DFT results

Within r2SCAN+rVV10, NaAgPb2Br6 (R3) is found to have an average partial charge on sodium by Bader partitioning of 0.87 e, an average partial charge on silver by Bader partitioning of 0.54 e, an average partial charge on lead by Bader partitioning of 1.22 e and an average partial charge on bromine by Bader partitioning of -0.64 e. Within r2SCAN, SrAu₄Cd₂ (I4/mmm) is found to have a C_abs/V of a small sphere in water (400–700 nm) of 20 μm²/μm³ and a C_abs/V of a small sphere in water (700–1350 nm) of 4.8 μm²/μm³. Tl₂BaSn₂S₄ (C2/m) was studied in r2SCAN+rVV10, where its energy above the convex hull equals 76 meV atom⁻¹, its E_coh equals 3.77 eV atom⁻¹, its theoretical density equals 5.75 g/cm³ and its ΔHf (incl. SOC) equals -0.836 eV atom⁻¹. Ta₃SBr₇ (Cm) was studied in r2SCAN with spin–orbit coupling, where its spin splitting of the valence band equals 18 meV, its spin-orbit-induced spin splitting in the conduction band equals 18 meV and its conduction-band spin-splitting constant α equals 0.22 eV Å. Co₂AgZn₃ (Cmmm) was studied in r2SCAN, where its unscreened plasma frequency equals 6.02 eV, its vF,rms equals 8.63 ×10⁵ m/s, its ρ·λ equals 13.7 ×10⁻¹⁶ Ω m², its minimum unscreened plasma frequency equals 5.69 eV, its largest principal plasma frequency equals 6.46 eV and its ρλ along the most favorable axis equals 13.0 ×10⁻¹⁶ Ω m². Within r2SCAN, Y8GeAs4S3 (R-3m) is found to have a formation energy from the elements of -1.94 eV atom⁻¹. Within r2SCAN, FePdAgAu (P4mm) is found to have a Fe spin moment magnitude (with SOC) of 3.31 μ_B, a Pd spin moment magnitude (with SOC) of 0.27 μ_B and a total ms (with SOC) of 3.50 μB per formula unit. Within r2SCAN, BaMgGa₄ (P6/mmm) is found to have a D(EF) of 0.52 per eV per atom. Sb₈S₉ (R3̄m) was studied in r2SCAN+rVV10, where its C11 equals 97.3 GPa, its C12 equals 30.1 GPa, its C13 equals 20.9 GPa, its C33 equals 26.7 GPa, its C44 equals 16.5 GPa and its C14 equals -8.8 GPa. Pd₁₃S₂ (P1̄) was studied in r2SCAN, where its Bader volume averaged over Pd sites equals 15.9 Å3 and its Bader volume averaged over S sites equals 11.8 Å3. Mo₅As₄ (I4/m) was studied in r2SCAN, where its shear modulus equals 90.5 GPa, its E-modulus equals 229 GPa, its Poisson ratio (ν) equals 0.26, its theoretical density equals 8.49 g/cm³, its bulk modulus (K) equals 161 GPa and its universal elastic anisotropy index equals 0.57. Fr₃ICl₂ (P3̄m1) was studied in r2SCAN+rVV10, where its me* (∥ ab) equals 0.36 m_0 and its electron m* (∥ c) equals 0.34 m_0.